Computed values

We ran HSE06 (VASP, on relaxed structures) on the O–Si(IV)–O pathway for silicon migration at the interface between (001) silicon and SiO2 at a strain of +0.7% (model A, around site 18, 144° and 154° Si–O–Si angles) and found that its E_f (relative to the atom in c-Si) is 2.84 eV and its diffusion barrier is 2.02 eV.

When oxygen on a monolayer of Ni on Cu(111) at +7.5% strain is calculated with BEEF-vdW (Quantum ESPRESSO), the adsorption energy of atomic oxygen at 1/4 monolayer coverage is -2.83 eV and the work function shift at 1/4 ML coverage is 0.32 eV.

When the In-for-Si substitution in layer 2 of a-Hf0.50Si0.50/Si interface sample 3 (site 2, NN: 1 Hf + 4 Si) is calculated with a tunnelling model on r²SCAN (VASP, relaxed), the decimal logarithm of the specific contact resistivity in ohm cm² is -8.97.

We ran CCSD(T) at the basis limit on the reaction in which SiI2 inserts into the bond between H3Ge and NH2 and found that its binding energy (BE) of the intermediate complex is 108.00 kJ/mol, its barrier to insertion is -23.36 kJ/mol and its reaction energy ΔE is -218.60 kJ/mol.

We ran a tunnelling model on HSE06 (our DFT code, unrelaxed) on a-Co0.50Si0.50/Si (contact sample 2, dopant: P_Si, plane 3, site 3, NN: 4 Si) and found that its decimal logarithm of the specific contact resistivity in ohm cm² is -9.38.

We ran HSE06 + SOC on phosphorus in place of germanium at site 5, coordinated to 3 Ti and 2 Si, inside the amorphous Ti0.33(Si,Ge)0.67 layer contacting the Si0.5Ge0.5 substrate (sample 3) and found that its segregation energy relative to the bulk is -1.45 eV and its change in electron Schottky barrier height is 0.0611 eV.

When As_Si in the film at the a-Ti0.50(Si,Ge)0.50/Si0.5Ge0.5 interface (sample 21, site 2, neighbors: 4 Ti, 2 Ge, 1 Si) is calculated with r²SCAN (VASP, relaxed), the segregation energy relative to the bulk is -1.16 eV, the change in electron Schottky barrier height is -0.00388 eV and the ΔV (doped − undoped) is 3.98 Å³.

When a-Pt0.50Si0.50/Si (contact sample 1, dopant: Sb_Si, plane 1, site 1, NN: 4 Si) is calculated with a tunnelling model on r²SCAN (VASP, relaxed), the decimal logarithm of the specific contact resistivity in ohm cm² is -9.10.

We ran LDA (Quantum ESPRESSO, on a learned potential's structure) on Ir Σ11(113) GB + C (interstitial, site 1) and found that its ΔE_seg per defect is -0.331 eV.

We ran MP2 (Psi4) on the reaction in which B(OH) inserts into the bond between H3C and SiH3 and found that its barrier to insertion is 106.27 kJ/mol, its reaction energy ΔE is -214.27 kJ/mol and its S–T splitting of the inserting fragment is 270.87 kJ/mol.

We ran HSE on Ge migration along the O-Si⁴⁺-O path at the Si(110)/SiO2 interface under -5.0% strain (model D, around site 20, Si-O-Si angles 140° and 144°) and found that its E_f (relative to the atom in c-Si) is 5.27 eV, its net energy change on hopping is -1.19 eV and its diffusion barrier is 0 eV.

We ran PET-MAD (a learned potential) on C hopping along O-Si⁴⁺-O in amorphous SiO2, model B (around 27: Si-O-Si 128° and 129°) and found that its net energy change on hopping is 1.26 eV and its diffusion barrier is 1.93 eV.

We ran BEEF-vdW (Quantum ESPRESSO) on oxygen chemisorbed on a one-atom-thick iron overlayer on the (111) face of platinum and found that its adsorption energy of atomic oxygen at 1/4 monolayer coverage is -3.62 eV, its oxygen adsorption energy for the coverage step from 1/4 to 1/2 ML is -2.79 eV, its energy of adsorption of additional oxygen from 1/2 up to 1 monolayer coverage is -1.65 eV, its work function shift at 1/4 ML coverage is 0.51 eV and its O–surface stretching frequency at 1/4 ML is 404 cm^-1.

When oxygen on Ir(111) at +1% strain is calculated with the mean of r²SCAN and BEEF-vdW, the adsorption energy of atomic oxygen at 1/4 monolayer coverage is -1.66 eV, the oxygen adsorption energy for the coverage step from 1/4 to 1/2 ML is -1.36 eV, the energy of adsorption of additional oxygen from 1/2 up to 1 monolayer coverage is -0.498 eV, the work function shift at 1/4 ML coverage is 0.18 eV, the O–surface stretching frequency at 1/4 ML is 469 cm^-1 and the energy to exchange the top two layers with adsorbed oxygen is 0.00 eV per atom.

When a Σ13(510) grain boundary in Cu with a vacancy at the loose site is calculated with PET-MAD (a learned potential), the ΔE_seg per defect is 0.0653 eV, the grain boundary excess energy is 1.55 J m⁻² and the grain boundary expansion is 0.622 angstrom.

When a-Ti0.50Si0.50/Si (contact sample 7, dopant: P_Si, plane 4, site 1, NN: 4 Si) is calculated with r²SCAN (VASP, relaxed), the segregation energy relative to the bulk is -0.294 eV, the change in electron Schottky barrier height is -0.570 eV and the ΔV (doped − undoped) is -1.07 Å³.

When O/Rh(1 ML)/Ir(111) (ε = +8%) is calculated with BEEF-vdW (Quantum ESPRESSO), the adsorption energy of atomic oxygen at 1/4 monolayer coverage is -1.92 eV, the oxygen adsorption energy for the coverage step from 1/4 to 1/2 ML is -1.55 eV, the work function shift at 1/4 ML coverage is 0.41 eV and the O–surface stretching frequency at 1/4 ML is 369 cm^-1.

We ran PET-MAD (a learned potential) on Si hopping along Si⁴⁺-NH(for O)-Si⁴⁺ in amorphous SiO2, model G (across 21: Si-O-Si 130°) and found that its E_f (relative to the atom in c-Si) is 3.52 eV and its diffusion barrier is 0.883 eV.

We ran CCSD(T) at the basis limit on the insertion of AlF into H3Sn-SnH3 and found that its barrier to insertion is 86.45 kJ/mol, its reaction energy ΔE is -66.53 kJ/mol and its S–T splitting of the inserting fragment is 321.59 kJ/mol.

When a Σ5(210) GB in Cu with S substituted at the compressed site is calculated with r²SCAN, the ΔE_seg per defect is -1.27 eV, the grain boundary expansion is 1.36 angstrom and the specific resistance is 0.8624 fΩ m².

We ran PET-MAD (a learned potential) on a Ru (11-24) GB with C and S co-segregated to interstice 1 and the compressed substitutional site respectively and found that its ΔE_seg per defect is -0.682 eV and its grain boundary expansion is 0.803 angstrom.

We ran PET-MAD (a learned potential) on O/Ta(1 ML)/Os(0001) (ε = +2%) and found that its adsorption energy of atomic oxygen at 1/4 monolayer coverage is -6.59 eV, its oxygen adsorption energy for the coverage step from 1/4 to 1/2 ML is -5.75 eV, its energy of adsorption of additional oxygen from 1/2 up to 1 monolayer coverage is -4.94 eV and its O–surface stretching frequency at 1/4 ML is 572 cm^-1.

We ran LDA (CP2K, unrelaxed, minimal basis) on a (21-30) grain boundary in Ru and found that its specific resistance is 0.4065 fΩ m².

We ran PET-OMATPES (a learned potential) on a Σ11(113) GB in Co with interstitial B at site 1 and substitutional B at the expanded site and found that its ΔE_seg per defect is -1.13 eV, its grain boundary excess energy is -2.96 J m⁻² and its grain boundary expansion is 1.04 angstrom.

When the reaction in which Si(OH)(NH2) inserts into the bond between H3Si and PH2 is calculated with MP2 (PySCF), the binding energy (BE) of the intermediate complex is 8.52 kJ/mol, the barrier to insertion is 79.24 kJ/mol and the reaction energy ΔE is -122.95 kJ/mol.

When an isolated F2(H3SiO)Si–OH molecule is calculated with OrbMol (a learned potential, on PBE0 structures), the dissociation energy of the Si–O bond is 5.989 eV and the E(products) − E(reactants) for reaction with one F atom is -0.887 eV.

When a Σ3 (112) twin boundary in molybdenum is calculated with r²SCAN (our DFT code, relaxing), the grain boundary excess energy is 0.72 J m⁻², the grain boundary expansion is 0.0223 angstrom and the specific resistance is 0.5684 fΩ m².

We ran r²SCAN (our DFT code, unrelaxed) on B for Si in plane 3 (site 1, with 4 Si as neighbours) at a contact of amorphous Ti0.50Si0.50 on Si, sample 22 and found that its segregation energy relative to the bulk is -0.329 eV and its change in electron Schottky barrier height is 0.673 eV.

We ran r²SCAN (VASP, relaxed, spin orbit: False) on the In-for-Si substitution in layer 2 of a-Ti0.33Si0.67/Si interface sample 1 (site 4, NN: 1 Ti + 4 Si) and found that its segregation energy relative to the bulk is -1.01 eV, its change in electron Schottky barrier height is 0.144 eV and its ΔV (doped − undoped) is 6.05 Å³.

When the reaction in which BF inserts into the bond between H3Si and OH is calculated with CCSD(T) at the basis limit, the binding energy (BE) of the intermediate complex is 3.59 kJ/mol, the barrier to insertion is 34.94 kJ/mol and the reaction energy ΔE is -228.55 kJ/mol.

When Na hopping along O-Sb(for Si⁴⁺)-NH(for O) in amorphous SiO2, model D (around 16: Si-O-Si 115° and 123°) is calculated with PET-MAD (a learned potential), the E_f (relative to the atom in c-Si) is -4.52 eV and the net energy change on hopping is 0.347 eV.

When the insertion of SiH(OH) into H3Si-OSiH3 is calculated with MP2 (PySCF), the barrier to insertion is -4.74 kJ/mol and the reaction energy ΔE is -197.94 kJ/mol.